DFT results

Cr$_{2}$O$_{2}$BrCl, 2D slab by HSEsol (remark: doubtful: it includes the strain energy of another functional's geometry) -> mixing enthalpy ΔH$_{mix}$ with respect to CrOBr and CrOCl in the same 2D structure -1.971 meV/atom